Calculated properties

* Y3As2Se in Immm: isotropic Eliashberg theory in PBEsol superconducting temperature by isotropic Eliashberg theory 0.0 K
* Li2ZnSiS4 in Pc: hybrid DFT (HSE06) theoretical band gap 4.70 eV [measured: Li2ZnSiS4 (orthorhombic): band gap 3.9 eV]